Computed values

At the scalar-relativistic Hartree-Fock level, an isolated pair of neutral V and Mn atoms (lowest electronic state found, relative to the separate atoms) (remark: not checked against measurements) shows an interaction energy (0.5 Å apart) of 1055.6 eV, an interaction energy (0.6 Å apart) of 534.7 eV, an interaction energy (0.7 Å apart) of 282.6 eV, an interaction energy (0.8 Å apart) of 158.7 eV, an interaction energy (0.9 Å apart) of 94.41 eV and an interaction energy (1 Å apart) of 58.61 eV.

According to scalar-relativistic LDA, the Te + Ir system (two neutral atoms in free space) (lowest electronic state found, relative to the separate atoms) (remark: not checked against measurements; lacks spin-orbit coupling, which matters here) has an interaction energy (1.2 Å apart) of 127.8 eV, an interaction energy (1.3 Å apart) of 80.81 eV, an interaction energy (1.4 Å apart) of 49.83 eV, an interaction energy (1.5 Å apart) of 29.47 eV, an interaction energy (1.6 Å apart) of 16.27 eV and an interaction energy (1.8 Å apart) of 2.310 eV.